First-principles data

At the DFT-PBEsol level, tetragonal ordered Sr<sub>0.5</sub>Ca<sub>2.5</sub>Zn<sub>2</sub> (#123) shows a lowest zone-centre optic mode frequency (negative when imaginary) of 38.48 cm⁻¹.

At the PET-OMAD-S (machine-learned potential) level, rhombohedral Sc<sub>2</sub>PBi (#160) shows a lowest zone-centre optic mode frequency (negative when imaginary) of 87.93 cm⁻¹.

At the MACE-MPA-0 (machine-learned potential) level, monoclinic MnPdTe<sub>4</sub> (#12) shows a lowest zone-centre optic mode frequency (negative when imaginary) of 51.74 cm⁻¹.

According to DFT-PBEsol, trigonal BaBi<sub>2</sub>O<sub>6</sub> (#162) has a lowest zone-centre optic mode frequency (negative when imaginary) of 84.84 cm⁻¹.

At the PET-MAD-S 1.6 (machine-learned potential) level, monoclinic CaMg<sub>5</sub>Se<sub>6</sub> (#12) shows a lowest zone-centre optic mode frequency (negative when imaginary) of 96.19 cm⁻¹.

According to DFT-PBEsol, hexagonal Sc<sub>3</sub>ZnAl<sub>3</sub>Ge<sub>2</sub> (#189) has a lowest zone-centre optic mode frequency (negative when imaginary) of 127.1 cm⁻¹.

According to rVV10, rhombohedral AlPSe<sub>3</sub> (#146) has a lowest zone-centre optic mode frequency (negative when imaginary) of 85.47 cm⁻¹.

According to PET-MAD-S 1.6 (machine-learned potential), hexagonal YAgAl (#189) has a lowest zone-centre optic mode frequency (negative when imaginary) of 90.00 cm⁻¹.